Within PBEsol, the Hg2Zn3S2Te3(010) surface in Imm2 (6.4 Å slab) is found to have an ionization potential of 4.72 eV.
the Co2Ni(001) surface in I4_1/amd (20.7 Å slab) was studied in PBEsol, where its E_surf equals 2.83 J/m².
the Pb3S2I2(001) surface in C2/m (16.2 Å slab) was studied in PBEsol, where its ionization potential equals 5.36 eV.
Within HSE06, the KRuO4(100) surface in I4_1/a (8.5 Å slab) is found to have a net magnetic moment μ of 0.17 μ_B/atom.
A Rb(Ba) center in BaSr2SnN in P2/m (1 out of 6) was studied in r2SCAN, where its electronic DOS in a window of about ±0.4 eV centered on the Fermi energy equals 0.869 states/eV per atom.
Within AM05, a Fe(Ge) center in A15 Nb3Ge (1 out of 8) is found to have an electronic DOS in a window of about ±0.4 eV centered on the Fermi energy of 1.030 states/eV per atom.
Within PBEsol, LaTiGe in P4/nmm is found to have a ΔHf of -0.65 eV per atom.
the Y5PdIn4(110) surface in P4/mmm (5.0 Å slab) was studied in PBEsol, where its work function equals 3.30 eV.